DFT results

Q: What does r2SCAN+rVV10 give for Al3SbSe4 [P21/m] (remark: the crystal is unstable)?
A: The decomposition energy for Se(s) loss is 1.04 eV per Se atom.

Q: What does r2SCAN give for AgPbSbS3 [P21/c]?
A: The formation energy is -0.39 eV atom⁻¹.

Q: What does r2SCAN give for LaPdSb2 [P4/nmm]?
A: The bulk modulus is 68 GPa.

Q: What does HSE06 give for Li2HfO3 [C2/c]?
A: The atomic volume is 10.0 Å3/atom.

Q: What does PBE give for MoBe2C2 [P63/mmc]?
A: The formation energy is -0.19 eV atom⁻¹.

Q: What does r2SCAN give for Zn3CrTe4 [I213]?
A: The formation energy is -0.45 eV atom⁻¹.

Task: estimate the r2SCAN result for SiHS [Fdd2].
Answer: atomic volume 19.3 Å3/atom

Q: What does HSE06 give for RbTiF4 [P4/mmm]?
A: The atomic volume is 17.3 Å3/atom.

Q: What does PBE give for ZrVW [Cmcm]?
A: The mass per unit volume is 10.25 g/cc, the formation energy with respect to competing phases is 6 meV per atom, the energy of cohesion is 6.74 eV atom⁻¹ and the electronic DOS g(EF) is 1.28 per eV per atom.

Q: What does r2SCAN give for GdAgSb2 [P4/nmm]?
A: The formation energy is -0.71 eV atom⁻¹.

Task: estimate the PBE result for Co2Hf5O12 [C2/m].
Answer: maximum on-site magnetic moment 2.21 Bohr magnetons, spontaneous magnetization 0.00 T and energy advantage of parallel spin alignment over the best alternative arrangement -69 meV per magnetic atom

Task: estimate the PBE result for LiRhP [F-43m].
Answer: formation energy -0.62 eV atom⁻¹

Q: What does r2SCAN give for HfCuGe2 [P4/nmm]?
A: The mass per unit volume is 9.99 g/cc, the formation energy with respect to competing phases is -3 meV per atom, the energy of cohesion is 4.94 eV atom⁻¹ and the electronic DOS g(EF) is 0.38 per eV per atom.

Q: What does r2SCAN give for K2TcI6 [Fm-3m]?
A: The mass per unit volume is 4.25 g/cc, the formation energy with respect to competing phases is 21 meV per atom and the energy of cohesion is 2.62 eV atom⁻¹.

Task: estimate the PBE result for Na2MgSn [Cmcm].
Answer: mass per unit volume 2.63 g/cc, formation energy with respect to competing phases 74 meV per atom, energy of cohesion 1.85 eV atom⁻¹ and electronic DOS g(EF) 0.15 per eV per atom

Q: What does r2SCAN give for CuAuO2 [Imma]?
A: The mass per unit volume is 8.86 g/cc, the formation energy with respect to competing phases is 111 meV per atom, the energy of cohesion is 3.63 eV atom⁻¹ and the electronic DOS g(EF) is 0.24 per eV per atom.